We ran r²SCAN + SOC on TiVSn intermetallic (I4/mmm, #139) and found that its MAE/V is 0.15 MJ/m³ and its MAE is 0.050 meV per magnetic atom. When K3CeU3Se8 (R-3m) is calculated with r²SCAN+rVV10, the average Bader volume of K is 22.1 Å3, the average Bader volume of Ce is 21.2 Å3, the average Bader volume of U is 22.2 Å3 and the average Bader volume of Se is 39.7 Å3. We ran DFT (r2SCAN) on CaY2Zn2 (P4/mbm) and found that its principal EFG component V_zz at the Zn site is 3.25 ×10²¹ V/m², its EFG asymmetry parameter η at the Zn site is 0.60, its magnitude of the Zn quadrupole coupling constant is 9.59 MHz and its highest-frequency Zn NQR line is 2.71 MHz. When Na3OsO4(OH)2 (P2_1/m, #11) is calculated with DFT (r2SCAN), the principal EFG component V_zz at the Os site is -13.0 ×10²¹ V/m², the EFG asymmetry parameter η at the Os site is 0.63, the magnitude of the Os quadrupole coupling constant is 271 MHz and the highest-frequency Os NQR line is 144 MHz. As measured, Au on TiO2 has a work of adhesion of 0.71 J/m² ((110) face, solid metal particles, ultrahigh vacuum, HRSEM particle shape). We ran r²SCAN+rVV10 on an Au(001) coating on rutile-type TiO2(100) (remark: this method failed a lab check: a work of adhesion's change between two substrates) and found that its work of separation is 0.48 J m-2, its work of adhesion W_ad (at most 2γ_metal) is 0.48 J m-2 and its contact angle (CA) is 131 °. We ran r²SCAN with HSE06 band edges on the point defect Mn_Zn in zinc indium gallium oxide ZnInGaO4 (R3m, #160) (under the most favorable growth conditions for the defect) and found that its defect formation energy at the valence band maximum (q = 0) is 0.14 eV. We ran r²SCAN+rVV10 with HSE06 band edges on Bi2GeO5(110) with a LaAsTe(100) overlayer (remark: this method missed its lab check) and found that its CBO (film − the substrate) is -0.08 eV. When the gold fluoride AuF (Pnma, #62) is calculated with r²SCAN+rVV10, the principal EFG component V_zz at the Au site is 3.96 ×10²¹ V/m², the EFG asymmetry parameter η at the Au site is 0.09, the magnitude of the Au quadrupole coupling constant is 52.3 MHz and the highest-frequency Au NQR line is 26.2 MHz. When CdIn4Sb4Se (R3m, #160) is calculated with GW (G0W0@HSE06), the computed minimum direct band gap is 0.35 eV. When the point defect Sc_i in yttrium scandium oxide Y3ScO6 (R-3, #148) is calculated with r²SCAN with HSE06 band edges, the (3+/2+) thermodynamic transition level above the valence band edge is 3.82 eV and the (3+/2+) thermodynamic transition level below the conduction band edge is 2.40 eV. When IrSbTe (P2_1/c, #14) is calculated with DFT (r2SCAN), the principal EFG component V_zz at the Ir site is -6.93 ×10²¹ V/m², the EFG asymmetry parameter η at the Ir site is 0.77, the magnitude of the Ir quadrupole coupling constant is 137 MHz and the highest-frequency Ir NQR line is 74.8 MHz. When IrPdZn6 (Pmm2) is calculated with DFT (r2SCAN), the principal EFG component V_zz at the Ir site is -5.45 ×10²¹ V/m², the EFG asymmetry parameter η at the Ir site is 0.80, the magnitude of the Ir quadrupole coupling constant is 108 MHz and the highest-frequency Ir NQR line is 59.2 MHz. When holes in Cu4In3AlSe8 (P1) is calculated with r²SCAN + SOC (remark: The undoped crystal's own electrons and holes change the coefficient by 10 μV/K or more up to 10¹⁹ per cm³ at 600 K and up to 10²⁰ at 900 K, and the second set's often at heavier doping and lower temperature too. Those values, of which some even have their sign reversed, hang on the gap, and on giving electrons and holes the same relaxation time. r2SCAN usually makes a gap too narrow. HSE06 gives these bands a gap of 1.01 eV), the peak thermoelectric power factor per relaxation time at 300 K for a thermopower magnitude of 100 μV/K or more is 12 ×10¹⁰ W/(m K² s). We ran DFT (r2SCAN) on Ir-193 Mossbauer data on iron chromium iridium oxide FeCrIrO6 (P-31c, #163) and found that its quadrupole splitting ΔE_Q of Ir is 0.60 mm/s, its principal EFG component V_zz at the Ir site is 3.92 ×10²¹ V/m² and its EFG asymmetry parameter η at the Ir site is 0.00. We ran r²SCAN+rVV10 on CuAuSn2Se4 (Fmm2) and found that its EFG asymmetry parameter η at the Cu site is 0.69, its principal EFG component V_zz at the Au site is -43.6 ×10²¹ V/m² and its EFG asymmetry parameter η at the Au site is 0.18. When the zirconium cobalt phosphide ZrCo5P2 (Immm, #71) is calculated with r²SCAN + SOC, the Zr orbital magnetic moment (spin quantization axis along a) is -0.004 Bohr magnetons and the orbital magnetic moment of zirconium with spins along the b axis is 0.001 Bohr magnetons. When the lanthanum iridium oxide La2IrO6 (P2_1/c, #14) is calculated with DFT (r2SCAN), the principal EFG component V_zz at the Ir site is -6.87 ×10²¹ V/m² and the EFG asymmetry parameter η at the Ir site is 0.92. We ran r²SCAN+U shifted to the HSE06 gap on the potassium cerium indium bromide KCe2InBr8 (P2/m, #10) and found that its lowest photon energy with direct absorption coefficient α_dir ≥ 1 μm⁻¹ is 3.53 eV, its computed absorption threshold measured from the band-gap energy is 0.17 eV, its lowest photon energy with direct absorption coefficient α_dir ≥ 10 μm⁻¹ is 5.14 eV, its coefficient of direct absorption for 589 nm light is 0.00 per μm and its ideal PCE at 0.5 μm absorber thickness (direct transitions only) is 1.1 %. When Ba5Sn2Bi (I4/mcm) is calculated with DFT (r2SCAN), the volume per atom is 43.9 Å³ per atom. When Au-197 Mossbauer data on cesium gold bromide Cs2AuBr4 (P4/mmm, #123) is calculated with r²SCAN+rVV10, the quadrupole splitting ΔE_Q of Au is 2.23 mm/s, the principal EFG component V_zz at the Au site is 21.1 ×10²¹ V/m² and the EFG asymmetry parameter η at the Au site is 0.00. We ran r²SCAN + SOC on Eu2GeI6 (P-31m) and found that its m_L(Eu) with spins along the c direction is -0.011 Bohr magnetons, its m_L(I) with spins along the c direction is 0.003 Bohr magnetons, its Eu orbital magnetic moment (spin quantization axis along [1 −1 0]) is -0.010 Bohr magnetons and its I orbital magnetic moment (spin quantization axis along [1 −1 0]) is 0.003 Bohr magnetons. We ran DFT (r2SCAN) on the 197Au Mössbauer spectrum of AuAsTeO6 (P-31c) and found that its quadrupole splitting ΔE_Q of Au is -0.79 mm/s, its principal EFG component V_zz at the Au site is -7.41 ×10²¹ V/m² and its EFG asymmetry parameter η at the Au site is 0.00. We ran r²SCAN+rVV10 on Hg(PF6)Br (P1, #1) and found that its principal EFG component V_zz at the Hg site is -31.9 ×10²¹ V/m², its EFG asymmetry parameter η at the Hg site is 0.33, its magnitude of the Hg quadrupole coupling constant is 299 MHz and its highest-frequency Hg NQR line is 152 MHz. When FeVO4·H2O (P-1, #2) is calculated with r²SCAN + SOC, the local orbital moment on Fe with [−0.15 1 −0.58] as the spin quantisation axis is 0.014 Bohr magnetons and the local orbital moment on Fe with [1 0.40 0.10] as the spin quantisation axis is 0.013 Bohr magnetons.